* La2PdCu5 (P21/m), (21-1) surface: r2SCAN meta-GGA γ<sub>surf</sub> 1.10 J/m²
* Ti2V2C3 (R-3m): r2SCAN meta-GGA mean surface energy of the equilibrium morphology 2.22 J/m², dominant facet family's share of the equilibrium crystal shape (ECS) area 67.6 %, flatness of the crystal's equilibrium form 1, elongation of the equilibrium crystal habit 1.02, sphericity Ψ of the equilibrium particle shape 0.88, formation energy at a particle size of 5 nm -0.604 eV per atom
* ZrSnSe4 (Imm2): the study of doping limits (r2SCAN+rVV10, against HSE06's band edges) p-type dopability limit above the valence band edge -0.40 eV
* LaTe3 (Cmcm), (010) surface: r2SCAN+rVV10 γ<sub>surf</sub> 0.17 J/m²
* Cu24Ti3Mo4TcSe32 (I-42m): HSE06 hybrid DFT calculated VBM–CBM gap 0.00 eV
* L12 Ni<sub>3</sub>Mn (Pm-3m): r2SCAN, from the Fermi surface average plasma frequency ω<sub>p</sub> 5.90 eV
* TmCuGa (Imm2): r2SCAN meta-GGA mean E<sub>vac</sub> for a set of vacancies 1.83 eV
* (211)-oriented OsYB<sub>4</sub> surface (Pbam): r2SCAN+rVV10 work function φ 4.31 eV
* Au<sub>2</sub>CaO<sub>4</sub> (I4<sub>1</sub>/a): r2SCAN meta-GGA formation enthalpy -1.24 eV per atom
* (20-3)-oriented NbTaSnO<sub>6</sub> surface (Cm): r2SCAN meta-GGA γ<sub>surf</sub> 0.51 J/m²
* AuTcZr<sub>2</sub> (P4/mmm): r2SCAN meta-GGA mass density 10.55 g/cm^3, formation energy ΔE<sub>cp</sub> relative to the most competing phases -5 meV atom⁻¹, cohesive energy 5.81 eV per atom, DOS at E<sub>F</sub> 0.71 per eV per atom
* Pt<sub>2</sub>Si<sub>2</sub>Sb (P6<sub>3</sub>/mmc), neutral vacant platinum site: r2SCAN meta-GGA ΔM<sub>tot</sub> per vacancy 0.00 μB
* RuHf<sub>15</sub>Ge<sub>16</sub> (Cm): DFT (PBEsol) magnetic moment 0.00 μB per atom
* (100)-oriented G-phase Ni<sub>16</sub>Ta<sub>6</sub>Ge<sub>7</sub> surface, no spin: r2SCAN meta-GGA γ<sub>surf</sub> 2.24 J/m²
* HgLi<sub>8</sub> (I4/mmm): r2SCAN meta-GGA mass density 2.48 g/cm^3, formation energy ΔE<sub>cp</sub> relative to the most competing phases 5 meV atom⁻¹, cohesive energy 1.58 eV per atom, DOS at E<sub>F</sub> 0.41 per eV per atom
* ZnSrCl<sub>4</sub> (I4<sub>1</sub>/a): HSE06 hybrid DFT calculated minimum direct band gap 5.89 eV, calculated SOC-corrected band gap 5.86 eV, mass density 3.16 g/cm^3, formation energy ΔE<sub>cp</sub> relative to the most competing phases 8 meV atom⁻¹